{"formula": "hydroxylated monoclinic ZrO₂(1̄11) surface (4.5 bridging OH/nm²)", "case": "surface Zr atom (bonded to 6 O, and to O of the adsorbate; 1.7 Å below the adsorbate-free surface's top heavy atom; one of 2 alike) beside the adsorbed product of the step OH* + CF3COOH → O2CCF3* + H2O, coverage 0.75 per nm²", "xc": "PBEsol ΔSCF on r2SCAN+rVV10 geometries", "remark": "its lab check passed, but had no case like this; its calibration, in a metal, may not carry over; the product may have lower forms; less sure for a transition metal in a compound", "binding energy Eb of the zirconium 3d5/2 level with respect to the vacuum level of the surface without adsorbates (calibrated to one measured line) [eV]": 185.91}